Ga2 Sr1 Tb1 Zn2 in P-3m1 by PET-OMat-S (machine-learned potential) → bulk modulus 45 GPa
Cs2 I2 K1 Na1 O1 in Immm by PBEsol → bulk modulus 14 GPa
Ga1 In1 Zr4 in I422 by PET-OMAD-S (machine-learned potential) → bulk modulus 100 GPa
Mg1 S3 Y2 in P-3m1 by SevenNet-l3i5 (machine-learned potential) → bulk modulus 76 GPa
MgSc3C in Pm-3m by LDA → bulk modulus 94 GPa
Be1 K3 Rb1 Sb2 in R3m by PBEsol → bulk modulus 14 GPa
C1 Ga1 O1 Y1 in R-3m by HSE12 → bulk modulus 164 GPa
Cd1 Cu1 I3 in C2/m by HSE06+D3(BJ) → bulk modulus 25 GPa
Zr2InN in R3m by MACE-MPA-0 (machine-learned potential) → bulk modulus 144 GPa
Al1 Ga1 N3 Sc1 in I4mm by PET-OMat-S (machine-learned potential) → bulk modulus 210 GPa
hR24-WB3 by SG4 → bulk modulus 304 GPa
Al1 Ni6 Zr1 in P4/mmm by MACE-MPA-0 (machine-learned potential) → bulk modulus 175 GPa
PdNiIn2 in Fm-3m by PET-OMat-S (machine-learned potential) → bulk modulus 111 GPa
Ba2PtSe in P4/mmm by PBEsol → bulk modulus 41 GPa
As1 B1 In1 N1 in Amm2 by PET-OMat-S+D3(BJ) (machine-learned potential) → bulk modulus 68 GPa
Ca1 Cs1 H4 K1 in I4mm by PET-OMAD-S+D3(BJ) (machine-learned potential) → bulk modulus 19 GPa
Ba2 Ni1 O4 Sr1 in C2/c by rigid-ion Morse (force field) (remark: doubtful: it relaxed to a cell whose proportions differ from the given one's by over 8%) → bulk modulus 62 GPa
Hf2ZrNbN4 in P3m1 by MACE-MPA-0 (machine-learned potential) → bulk modulus 288 GPa
Al3 Au2 Hf1 Pt1 Ti2 in Amm2 by SevenNet-0 (machine-learned potential) → bulk modulus 139 GPa
CsCl-type RhIn in Pm-3m by PBEsol → bulk modulus 175 GPa
Be4Te3O in P-43m by PBEsol → bulk modulus 78 GPa
Ag1 Au5 Zn1 in P4/mmm by PBEsol → bulk modulus 139 GPa
SrGaAlSe4 in P4/nbm by Hartree-Fock → bulk modulus 28 GPa
D019 YMg3 by PET-OMAD-S (machine-learned potential) → bulk modulus 40 GPa